Calculated properties

formula  system  functional  remark  (+1/0) charge transition level above the a-InGaZnO₄ VBM [eV]
near-interfacial (V_O + NH) defect in a-SiO₂/a-InGaZnO₄ heterostructure model 2  d_int = 0.5 Å (in a-InGaZnO₄, from interface #1)  r²SCAN  one site in one model; the glass itself may hold the carrier; the same calculation in HSE06 missed its lab check  0.28